First-principles data

| Formula | Space group | Case | Functional | Remark | Result |
|---|---|---|---|---|---|
| AgLi8 | No. 139 | - | DFT (PBEsol) | - | energy of formation -0.06 eV per atom |
| Tl3SeO4F | No. 140 | +2.4% axial strain along [001] at fixed cross-section | DFT (PBEsol) | - | hole mass (harmonic mean over directions) 0.852 m_e; energy relative to the unstrained cell 1.042 meV/atom; uniaxial stress, positive in tension 1.128 GPa |
| ZnPtBi2O8 | P2/m | - | r2SCAN meta-GGA | doubtful: it includes the strain energy of another functional's geometry | energy of formation -0.95 eV per atom |
| MnFeCo4Ga2 | No. 166 | R-3m ordered phase, 50% dissimilar pairs | BEEF-vdW | - | density of states within about 0.4 eV of the Fermi level 0.611 states/eV per atom; spin polarisation near the Fermi level 12.77 %; largest spin moment on one atom 3.084 μB |